- Sr2GeSb2 in P21/c: r²SCAN+rVV10 shifted to the HSE06 gap long-wavelength limit of the optical refractive index n∞ 3.60, high-frequency dielectric constant 13.0, n(589 nm) 3.58, Δn(λ → ∞) 0.432, birefringence at 589 nm 0.240, E_onset (direct absorption, α = 1/μm) 1.16 eV
- Ba2CaO2I2 in I4/mmm: r²SCAN+rVV10 shifted to the HSE06 gap long-wavelength limit of the optical refractive index n∞ 1.99, high-frequency dielectric constant 3.95, n(589 nm) 2.03, Δn(λ → ∞) 0.020, birefringence at 589 nm 0.025, Abbe no. 30
- BiAg₃F₆ in #14: r²SCAN shifted to the HSE06 gap long-wavelength limit of the optical refractive index n∞ 1.78, high-frequency dielectric constant 3.16, n(589 nm) 1.82, Δn(λ → ∞) 0.020, birefringence at 589 nm 0.025, Abbe no. 27
- TiMnBi₂O₆ in #6: r²SCAN+U shifted to the HSE06 gap long-wavelength limit of the optical refractive index n∞ 2.24, high-frequency dielectric constant 5.02, n(589 nm) 2.33, Δn(λ → ∞) 0.091, birefringence at 589 nm 0.107, E_onset (direct absorption, α = 1/μm) 3.29 eV
- C₅H₁₁F₄N₂P in #2: r²SCAN+rVV10 shifted to the HSE06 gap long-wavelength limit of the optical refractive index n∞ 1.59, high-frequency dielectric constant 2.52, n(589 nm) 1.61, Δn(λ → ∞) 0.167, birefringence at 589 nm 0.189, Abbe no. 46
- CsAtF₂ in #166: r²SCAN shifted to the HSE06 gap + spin-orbit coupling long-wavelength limit of the optical refractive index n∞ 1.61, high-frequency dielectric constant 2.59, n(589 nm) 1.64, Δn(λ → ∞) 0.119, birefringence at 589 nm 0.119, E_onset (direct absorption, α = 1/μm) 3.38 eV
- Er₂Cs₃I₉ in #194: r²SCAN+rVV10 shifted to the HSE06 gap long-wavelength limit of the optical refractive index n∞ 1.96, high-frequency dielectric constant 3.83, n(589 nm) 2.03, Δn(λ → ∞) 0.007, birefringence at 589 nm 0.009, Abbe no. 19
- MoYN₃ in #63: r²SCAN shifted to the HSE06 gap long-wavelength limit of the optical refractive index n∞ 2.90, high-frequency dielectric constant 8.40, n(589 nm) 3.25, Δn(λ → ∞) 0.311, birefringence at 589 nm 0.538, E_onset (direct absorption, α = 1/μm) 1.96 eV
- FrSbCl₄ in #12: r²SCAN+rVV10 shifted to the HSE06 gap long-wavelength limit of the optical refractive index n∞ 1.94, high-frequency dielectric constant 3.78, n(589 nm) 2.00, Δn(λ → ∞) 0.129, birefringence at 589 nm 0.150, Abbe no. 22
- CsAgCdBr4 in P21/m: r²SCAN+rVV10 shifted to the HSE06 gap long-wavelength limit of the optical refractive index n∞ 1.86, high-frequency dielectric constant 3.47, n(589 nm) 1.91, Δn(λ → ∞) 0.037, birefringence at 589 nm 0.036, Abbe no. 26
- TbBiCl6 in C2: r²SCAN+rVV10 shifted to the HSE06 gap long-wavelength limit of the optical refractive index n∞ 1.91, high-frequency dielectric constant 3.64, n(589 nm) 1.96, Δn(λ → ∞) 0.062, birefringence at 589 nm 0.070, Abbe no. 23
- Li₂WP₂O₈ in #14: r²SCAN+U shifted to the HSE06 gap long-wavelength limit of the optical refractive index n∞ 1.77, high-frequency dielectric constant 3.13, n(589 nm) 1.86, Δn(λ → ∞) 0.057, birefringence at 589 nm 0.051, E_onset (direct absorption, α = 1/μm) 2.15 eV
- Fr3PaSe4 in Cmmm: r²SCAN+rVV10 shifted to the HSE06 gap long-wavelength limit of the optical refractive index n∞ 2.19, high-frequency dielectric constant 4.82, n(589 nm) 2.39, Δn(λ → ∞) 0.178, birefringence at 589 nm 0.257, E_onset (direct absorption, α = 1/μm) 2.46 eV
- CsLiPuCl5 in C2/c: r²SCAN+rVV10 shifted to the HSE06 gap long-wavelength limit of the optical refractive index n∞ 1.61, high-frequency dielectric constant 2.60, n(589 nm) 1.63, Δn(λ → ∞) 0.018, birefringence at 589 nm 0.017, Abbe no. 44
- BrF₄·2HF in #7: r²SCAN+rVV10 shifted to the HSE06 gap long-wavelength limit of the optical refractive index n∞ 1.60, high-frequency dielectric constant 2.56, n(589 nm) 1.64, Δn(λ → ∞) 0.189, birefringence at 589 nm 0.207, E_onset (direct absorption, α = 1/μm) 2.68 eV
- RbCa2ReN4 in Pmn21: r²SCAN shifted to the HSE06 gap long-wavelength limit of the optical refractive index n∞ 2.18, high-frequency dielectric constant 4.77, n(589 nm) 2.29, Δn(λ → ∞) 0.012, birefringence at 589 nm 0.017, Abbe no. 15
- TiNaRbBr₆ in #149: r²SCAN+rVV10 shifted to the HSE06 gap long-wavelength limit of the optical refractive index n∞ 1.90, high-frequency dielectric constant 3.60, n(589 nm) 2.04, Δn(λ → ∞) 0.001, birefringence at 589 nm 0.003, Abbe no. 6.5
- SrCuInS3 in P21/m: r²SCAN shifted to the HSE06 gap long-wavelength limit of the optical refractive index n∞ 2.49, high-frequency dielectric constant 6.19, n(589 nm) 2.70, Δn(λ → ∞) 0.165, birefringence at 589 nm 0.344, E_onset (direct absorption, α = 1/μm) 2.10 eV
- Ba₄O₃ in #215: r²SCAN+rVV10 shifted to the HSE06 gap long-wavelength limit of the optical refractive index n∞ 3.95, high-frequency dielectric constant 15.6, n(589 nm) 0.78, E_onset (direct absorption, α = 1/μm) 0.72 eV, calculated absorption edge offset above Eg 0.27 eV, E_onset (direct absorption, α = 10/μm) 0.72 eV
- K4U3TiN8 in C2: r²SCAN shifted to the HSE06 gap long-wavelength limit of the optical refractive index n∞ 2.38, high-frequency dielectric constant 5.68, n(589 nm) 2.55, Δn(λ → ∞) 0.483, birefringence at 589 nm 0.652, E_onset (direct absorption, α = 1/μm) 2.59 eV
- SnCd₃S₂F₆ in #12: r²SCAN shifted to the HSE06 gap long-wavelength limit of the optical refractive index n∞ 1.90, high-frequency dielectric constant 3.60, n(589 nm) 1.96, Δn(λ → ∞) 0.147, birefringence at 589 nm 0.157, Abbe no. 20
- WTi₂MgPb₄O₁₂ in #139: r²SCAN shifted to the HSE06 gap long-wavelength limit of the optical refractive index n∞ 2.49, high-frequency dielectric constant 6.21, n(589 nm) 2.60, Δn(λ → ∞) 0.012, birefringence at 589 nm 0.018, Abbe no. 18
- NpRb₃F₈ in #139: r²SCAN shifted to the HSE06 gap long-wavelength limit of the optical refractive index n∞ 1.50, high-frequency dielectric constant 2.24, n(589 nm) 1.51, Δn(λ → ∞) 0.006, birefringence at 589 nm 0.006, Abbe no. 51
- PrSc(BO3)2 in R-3: r²SCAN shifted to the HSE06 gap long-wavelength limit of the optical refractive index n∞ 1.79, high-frequency dielectric constant 3.21, n(589 nm) 1.81, Δn(λ → ∞) 0.060, birefringence at 589 nm 0.062, Abbe no. 53
- PbOHCl in #62: r²SCAN shifted to the HSE06 gap long-wavelength limit of the optical refractive index n∞ 2.05, high-frequency dielectric constant 4.21, n(589 nm) 2.11, Δn(λ → ∞) 0.053, birefringence at 589 nm 0.064, Abbe no. 23
- PdBaO₂ in #63: r²SCAN shifted to the HSE06 gap long-wavelength limit of the optical refractive index n∞ 2.18, high-frequency dielectric constant 4.77, n(589 nm) 2.29, Δn(λ → ∞) 0.277, birefringence at 589 nm 0.375, E_onset (direct absorption, α = 1/μm) 2.73 eV
- BiCrPoO6 in P-31c: r²SCAN shifted to the HSE06 gap long-wavelength limit of the optical refractive index n∞ 2.84, high-frequency dielectric constant 8.07, n(589 nm) 3.02, Δn(λ → ∞) 0.566, birefringence at 589 nm 0.356, E_onset (direct absorption, α = 1/μm) 1.49 eV
- ordered Mg₀.₂₅Zn₀.₇₅O in #31: r²SCAN shifted to the HSE06 gap long-wavelength limit of the optical refractive index n∞ 1.84, high-frequency dielectric constant 3.40, n(589 nm) 1.90, Δn(λ → ∞) 0.010, birefringence at 589 nm 0.011, Abbe no. 19
- HfBiBaNaO₆ in #216: r²SCAN shifted to the HSE06 gap long-wavelength limit of the optical refractive index n∞ 2.03, high-frequency dielectric constant 4.11, n(589 nm) 2.09, Abbe no. 23, E_onset (direct absorption, α = 1/μm) 3.95 eV, calculated absorption edge offset above Eg 0.82 eV
- RhCoSr₃O₆ in #15: r²SCAN+U shifted to the HSE06 gap long-wavelength limit of the optical refractive index n∞ 2.22, high-frequency dielectric constant 4.92, n(589 nm) 2.15, Δn(λ → ∞) 0.240, birefringence at 589 nm 1.234, E_onset (direct absorption, α = 1/μm) 1.84 eV
- CrAcSbO₆ in #9: r²SCAN+U shifted to the HSE06 gap long-wavelength limit of the optical refractive index n∞ 2.00, high-frequency dielectric constant 3.99, n(589 nm) 2.06, Δn(λ → ∞) 0.074, birefringence at 589 nm 0.090, Abbe no. 17
- TiGaRb₂Cl₆ in #12: r²SCAN+U+rVV10 shifted to the HSE06 gap long-wavelength limit of the optical refractive index n∞ 1.87, high-frequency dielectric constant 3.48, n(589 nm) 1.95, Δn(λ → ∞) 0.034, birefringence at 589 nm 0.057, Abbe no. 12